DFT results

Task: estimate the r2SCAN+rVV10 on rescaled rev-vdW-DF2 geometries result for Si in place of one Mo atom 4.6 Å below the Si-terminated hexagonal MoSi2(10-11) surface (remark: the same calculation in rev-vdW-DF2 missed its lab check on pure metals).
Answer: formation energy of substitutional Si on the Mo site (referenced to the elemental solids) 4.57 eV

Task: estimate the LAK ΔSCF on r2SCAN geometries result for a Ga atom (neighbours O at 1.82, 1.82, 1.88 and 1.89 Å; nearest metal Ga at 3.05 Å) in amorphous In-Ga-O with In:Ga = 1:2 (defect-free, quenched sample 1) (remark: not checked against measurements; a learned potential made the glass).
Answer: Ga 2p binding energy relative to the average for gallium in the defect-free film 0.10 eV

Task: estimate the r2SCAN+rVV10 result for a single Au adatom on freestanding graphene with a four-atom hole (one C and its three neighbours) passivated by one H per rim atom (6 rim atoms) (where it lands).
Answer: q_Bader(Au) -0.08 e, atomic moment of gold by Hirshfeld analysis 0.10 μ_B, net spin magnetization 1 μ_B and minimum Au–C distance 2.09 angstrom

Q: What does r²SCAN give for the point defect V_Hf in monoclinic HfO2 in P2_1/c, #14 (net spin 1 μB at charge -1 and 0 μB at charge -2, in a metastable form at charge -1) (remark: one charge is never the lowest (negative U); such values missed their lab check)?
A: The ħω_eff, charge state q = -1, along the -1/-2 configuration coordinate is 22 meV, the lattice relaxation energy in charge state -2, starting from the relaxed structure of charge state -1 is 1.45 eV, the dimensionless Huang–Rhys coupling constant S for the defect relaxing in charge state -2 from its charge -1 geometry is 48, the ħω_eff, charge state q = -2, along the -1/-2 configuration coordinate is 26 meV and the emission FWHM at 0 K for electron capture in charge state -1 is 0.51 eV.